intermetallic Nb2Mo3 (R-3m), (0001) slab, thickness t = 9.2 Å
functional: GGA-PBEsol
D(E) averaged from about 0.2 eV below to about 0.2 eV above EF: 0.971 states/eV per atom

intermetallic Co3NiCu3 (R3m), (11-20) slab, thickness t = 3.7 Å
functional: GGA-PBEsol
surface formation energy: 2.4 J m-2

intermetallic MgCo4Ga3 (R-3m), (11-20) slab, thickness t = 10.1 Å
functional: LDA
calculated E_gap: 0.0 eV

RbKMgH4 (rubidium potassium magnesium hydride) (I4mm), neutral point defect K_i, relative to the pure elements, supercell of 63 atoms
functional: r2SCAN+D3(BJ)
ΔEf: 3.0 eV

Ga7AlN6P2 (Cm), neutral point defect V_N (site 2 of 6), relative to the pure elements, supercell of 32 atoms
functional: rev-vdW-DF2
remark: doubtful: it includes the strain energy of another functional's geometry
ΔEf: 4.0 eV

MgZnO2 (magnesium zinc oxide) (Pmc2_1), neutral point defect V_Mg, relative to the pure elements, supercell of 32 atoms
functional: r²SCAN
ΔEf: 9.0 eV

Ga5AlPNAs4 (Cm)
functional: r²SCAN
energy relative to the composition-weighted average of Ga5AlN2As4 and Ga5AlP2As4 in their Cm forms: 22.76 meV/atom

intermetallic Ru3Pd4 (C2/m)
functional: PET-MAD-S 1.6 (machine-learned potential)
Debye characteristic temperature from elastic data: 367.4 K

Ag2In2GeSe6 (Cc), vanadium dopant on a germanium site, on 1 of 4 sublattice sites
functional: HSE06
calculated width of the largest electronic gap close to EF: 1.467 eV
calculated HOMO-LUMO gap: 1.467 eV
total spin magnetic moment of the cell: 1 μ_B
maximum local spin moment: 1.096 μ_B
experiment: undoped Ag2In2GeSe6 (Cc): optical gap 1.55 eV (single crystal, 300 K)

Cu2AlInS4 (C2)
functional: GGA-PBEsol
volume: 19 Å³/atom

NbAu (Cmme), V substituting for Nb, 1 in 16
functional: r²SCAN
substitution energy: 0.4 eV

C40 WSi2, point defect As_Si, on 1 of 18 sublattice sites
functional: r²SCAN
cell length a: 4.594 angstrom
length of lattice vector c: 6.648 angstrom
⟨d⟩ from the doped site to its 10 NNs: 2.660 angstrom
relative change in mean atomic volume: 1.198 %

MgHg3ZnTe5 (Cm), I substituting for Te (site 3 of 5), 1 in 15
functional: SOGGA
remark: doubtful: it includes the strain energy of another functional's geometry
substitution energy: 0.4 eV

Cs2AgCuO4 (cesium silver copper oxide) (Amm2), (010) slab, thickness t = 5.2 Å
functional: HISS
remark: doubtful: it includes the strain energy of another functional's geometry
surface formation energy: 0.1 J m-2

Cs2LiIrBr6 (cesium lithium iridium bromide) (P-3m1), point defect Te_Br, on 1 of 18 sublattice sites
functional: r2SCAN+D3(BJ)-ATM
total spin magnetic moment of the cell: 1 μ_B
maximum local spin moment: 0.376 μ_B

InGa4AsSb4 (Cm)
functional: PBEsol0
remark: doubtful: the k-mesh, or the interpolation on it, may be too coarse
calculated width of the largest electronic gap close to EF: 0.523 eV
calculated HOMO-LUMO gap: 0.523 eV